Simulation summary

Compound; Space group; Case; Functional; Remark; Highest optical phonon frequency at Γ [1/cm]
CrFeIr2; I-4m2; -; hybrid DFT (HSE06); without LO-TO splitting; 294
ordered Mg0.5Cd0.5Te; P4/mmm, tetragonal; -; DFT (r2SCAN); without LO-TO splitting; 138
HfS4Sn; P3m1, trigonal; +4.5% strain along the [1-100] axis, no transverse cell relaxation; r2SCAN+D3(BJ); without LO-TO splitting; 345
HfSSe; Pnma, orthorhombic; -; DFT (r2SCAN); without LO-TO splitting; 311